Simulation summary

Within HSE, a Mn atom occupying a Ga lattice site paired with a Zn atom occupying a Ga lattice site in wurtzite gallium(III) nitride (P6$_{3}$mc) (charge +1, spin 1, about Cs symmetry, nucleus: Ga with 4 N at 1.90 to 2.04 Å, 3.22 Å from the atom with the most spin, mean of 2 alike) (remark: the isotropic part lacks core polarization) is found to have a principal ⁶⁹Ga hyperfine value (smallest in size) of 23.1 MHz, a principal ⁶⁹Ga hyperfine value (middle in size) of 23.3 MHz and a principal ⁶⁹Ga hyperfine value (largest in size) of 28.3 MHz.
A Mg atom occupying a Ga lattice site paired with a Mg atom occupying a Ga lattice site in zinc-blende gallium(III) phosphide (F-43m) (charge -1, spin 1/2, about C2v symmetry, nucleus: Ga with 4 P at 2.31 to 2.37 Å, 2.31 Å from the atom with the most spin, mean of 2 alike) was studied in HSE (remark: probably depends on the cell's size; the isotropic part lacks core polarization), where its principal ⁶⁹Ga hyperfine value (smallest in size) equals -46.7 MHz, its principal ⁶⁹Ga hyperfine value (middle in size) equals -47.7 MHz and its principal ⁶⁹Ga hyperfine value (largest in size) equals -51.0 MHz.
A Li atom occupying a Zn lattice site paired with Zn on the Ga site in monoclinic indium gallium zinc oxide (InGaZnO$_{4}$) (P2/m) (Ga and Zn ordered in rows, charge +1, spin 3/2, about C1 symmetry, nucleus: Ga with 5 O at 1.87 to 2.14 Å, 1.91 Å from the atom with the most spin) was studied in HSE (remark: the isotropic part lacks core polarization), where its principal ⁶⁹Ga hyperfine value (smallest in size) equals -26.8 MHz, its principal ⁶⁹Ga hyperfine value (middle in size) equals -27.4 MHz and its principal ⁶⁹Ga hyperfine value (largest in size) equals -28.2 MHz.
Within HSE, Mo on Ga's site in β-Ga2O3 (C2/m) (charge +1, spin 1, on the Ga site with 6 O at a mean 2.00 Å, about C1 symmetry, nucleus: Ga with 6 O at 1.92 to 2.13 Å, 3.16 Å from the atom with the most spin) (remark: the isotropic part lacks core polarization) is found to have a principal ⁶⁹Ga hyperfine value (smallest in size) of 46.1 MHz, a principal ⁶⁹Ga hyperfine value (middle in size) of 46.1 MHz and a principal ⁶⁹Ga hyperfine value (largest in size) of 49.8 MHz.